Mo2HfC2 in R-3m, rhombohedral / r²SCAN / formation energy: -0.49 eV/atom
ZrHfSiO6 in P3m1, trigonal / r²SCAN / formation energy: -3.07 eV/atom
ordered Cs0.5Na0.5MgSb0.75As0.25 in I4mm, tetragonal / HSE / formation energy: -0.64 eV/atom
ZrVCrN3 in P3m1, trigonal / PET-OMat-S (machine-learned potential) / formation energy: -1.04 eV/atom
SnPdMgLi in P4_222, tetragonal / r²SCAN / formation energy: -0.53 eV/atom
Re2VWTe8 in Imm2, orthorhombic / MACE-MPA-0 (machine-learned potential) (remark: doubtful: it includes the strain energy of another functional's geometry) / formation energy: 0.02 eV/atom
ordered In1.5Al1.5NAs2 in P3m1, trigonal / GGA-PBEsol / formation energy: -0.12 eV/atom
Co6NbV in P-6m2, hexagonal / r2SCAN-L (remark: doubtful: it includes the strain energy of another functional's geometry) / formation energy: -0.09 eV/atom
zinc hexafluorogermanate (ZnGeF6) in P-31c, trigonal / HSE (remark: doubtful: it includes the strain energy of another functional's geometry) / formation energy: -2.54 eV/atom
WAlInS6 in P-31c, trigonal / GGA-PBEsol / formation energy: -0.56 eV/atom
AlGa2Sb3 in Cm, monoclinic / r²SCAN / formation energy: -0.23 eV/atom
Bi2Sn2Mg in R-3m, rhombohedral / PBEsol+SOC (remark: doubtful: it includes the strain energy of another functional's geometry) / formation energy: -0.02 eV/atom